{"compound": "reduced-density amorphous InGaZnO4 (ρ = 4.75 g cm⁻³)", "system": "Zn atom (bonded to 4 O at 1.92 to 2.02 Å), defect-free, quenched sample 3", "method": "r2SCAN meta-GGA", "remark": "such values missed their lab check; a learned potential made the glass", "quadrupole coupling C_Q of ⁶⁷Zn [MHz]": -20.5, "field-gradient asymmetry η": 0.74}